Computed values

Q: What does PET-OMat-S (machine-learned potential) give for Mn2SeTe (P-6m2)?
A: The arithmetic mean of the Voigt and Reuss shear moduli is 20.93 GPa, the Hill-averaged Young's modulus is 51.20 GPa, the elastic stiffness constant C11 is 58.04 GPa, the elastic stiffness constant C12 is 16.22 GPa, the elastic stiffness constant C13 is 17.42 GPa and the elastic stiffness constant C33 is 59.14 GPa.

Task: estimate the PET-OMAD-S (machine-learned potential) result for Mg₃B₅C (Amm2, #38) ((010) plane strained biaxially by -2.4%).
Answer: energy relative to the unstrained structure 14.64 meV per atom and mean in-plane stress σ_∥ (positive = tensile) -11.66 GPa

Q: What does DFT (PBEsol) give for Li₄SrCS (P6̄m2, #187)?
A: The volumetric mass density is 2.188 g/cm^3, the average nearest-neighbor distance ⟨d_NN⟩ is 2.257 Å, the unit cell dimension a is 4.488 Å, the length of lattice vector c is 6.936 Å and the average distance from the Li site to its first coordination shell is 2.733 Å.

Task: estimate the PET-OMAD-S (machine-learned potential) result for ordered CdSe₀.₅Te₀.₅ (R3m, #160).
Answer: volume per atom 31.1 Å3/atom

Q: What does r2SCAN meta-GGA give for Pb2HfTiO6 (I4mm) (at 5 GPa)?
A: The volume per atom is 12.9 Å3/atom.

Task: estimate the revPBE result for HfVO₄ (I4₁md, #109).
Answer: total magnetic moment per atom 0.17 Bohr magnetons per atom

Task: estimate the SevenNet-0 (machine-learned potential) result for NbSiC₂ (P6₃mc, #186).
Answer: volume per atom 12.3 Å3/atom

Q: What does vdW-DF-C09 give for InSb₃S₆ (R3m, #160)?
A: The orientationally averaged effective hole mass (harmonic average) is 0.423 m₀.